DFT (r2SCAN) run on Ti5BAs3 (space group P63/mcm, #193) finished: net magnetic moment μ = 0.0 Bohr magnetons per atom
DFT (r2SCAN) run on TlZr2O2 (space group I4/mmm), (112) surface finished: γ_surf = 1.2 J/m²
DFT (r2SCAN) run on gallium germanide (Ga5Ge2) (space group P21/c, #14) finished: theoretical bandgap = 0.4 eV
PBEsol against the same mixture run on barium nickel thorium oxide (Ba2NiThO6) (space group Fm-3m, #225), compare: mixture finished: ΔE vs. competing-phase mixture (PBEsol) = 55 meV per atom
r²SCAN+rVV10 run on MgSb5 (space group P-3m1) finished: formation energy per atom = -0.1 eV per atom
r²SCAN+rVV10 run on zinc cobalt selenide (ZnCoSe2) (space group P-4m2, #115), (110) slab finished: γ_surf = 0.8 J/m²
r²SCAN+U run on beryllium titanium oxide (BeTi11O20) (space group P-1, #2) finished: modulus of rigidity (G) = 80 GPa, Young's modulus E = 207 GPa
DFT (r2SCAN) run on Sc5Pt2 intermetallic (space group C2/c, #15) finished: net magnetic moment μ = 0.0 Bohr magnetons per atom
r²SCAN+rVV10 run on Fr3KPt2BiSb3 (space group Pmn21) finished: net magnetic moment μ = 0.0 Bohr magnetons per atom
DFT (r2SCAN) run on Zr2N (space group C2/c), no spin finished: formation energy per atom = -1.3 eV per atom
HSEsol run on cesium protactinium selenide (CsPaSe3) (space group Pm-3m, #221) finished: volume per atom = 32 Å³/atom
r²SCAN+rVV10 run on Zr3O5Se (space group Pmmn, #59) finished: modulus of rigidity (G) = 68 GPa, Young's modulus E = 167 GPa
r²SCAN+rVV10 run on magnesium aluminum selenide (MgAl2Se4) (space group R-3m, #166) finished: theoretical bandgap = 1.7 eV
DFT (LDA) run on FeRh3Bi12 intermetallic (space group R-3, #148), (3-2-12) slab, NM calculation finished: γ_surf = 0.8 J/m²
DFT (r2SCAN) run on palladium boride (Pd7B3) (space group P63mc, #186), (21-30) slab finished: γ_surf = 1.6 J/m²
hybrid DFT (HSE06) run on Ba2Mn3CuSb3Te (space group P4/nmm, #129) finished: theoretical direct band gap = 0.86 eV, theoretical electronic band gap E_g with SOC included = 0.74 eV
DFT (r2SCAN) run on TaMoCo4ZnGa (space group P4/mmm, #123) finished: energy above the convex hull of competing phases = 34 meV per atom, Fermi-level density of states = 0.20 per eV per atom
DFT (r2SCAN) run on Mo2CrNi3Si3 (space group Pnma) finished: modulus of rigidity (G) = 102.2 GPa, Young's modulus E = 264 GPa
PET-MAD, harmonic, on a structure that the potential relaxed and DFT didn't run on Cd3Be2O5 (space group Pca21) finished: lowest zone-center optical phonon frequency (MLIP, imaginary shown as negative) = 25 cm-1, highest zone-centre mode wavenumber from an ML force field neglecting LO/TO splitting = 986 cm-1, minimum phonon frequency over cell-doubling q-points with a machine-learned interatomic potential (negative values denote imaginary frequencies) = 13 cm-1, most negative phonon frequency (MLIP, 0 if no imaginary modes) = 0 cm-1, highest phonon wavenumber calculated with a machine-learning force field = 1006 cm-1, first moment of the normalised phonon DOS from a machine-learned potential = 381 cm-1
r²SCAN+rVV10 run on C42H22O2N6S8 (space group P-1, #2), (01-1) slab finished: VBM depth below vacuum = 4.1 eV
r²SCAN+rVV10 run on NbPdS3 (space group C2/m) finished: formation energy per atom = -0.8 eV per atom
hybrid DFT (HSE06) run on magnesium chromium phosphide (MgCrP) (space group R-3m, #166) finished: theoretical bandgap = 0.5 eV
derived from the RPA on the spins' coupling (on r²SCAN+U's orbitals) run on rhombohedral perovskite lanthanum orthochromite finished: RPA energy of the ferromagnetic state relative to the most stable antiparallel order = 69 meV per magnetic atom
r²SCAN+U run on Ti2Ge2O5 (space group P21, #4) finished: crystal density = 4.66 g/cm3, energy above the convex hull of competing phases = 78 meV per atom, Fermi-level density of states = 0.04 per eV per atom